Calculated properties

Q: What does r²SCAN give for the (210) surface of ScIrGa (space group Pnma)?
A: The adsorption energy of whole CH4 in r2SCAN is -0.24 eV.

Task: estimate the r²SCAN result for Al₂Si₁₈Sr₄Zn₃ (space group P23) (nonmagnetic calculation).
Answer: formation energy -0.19 eV/atom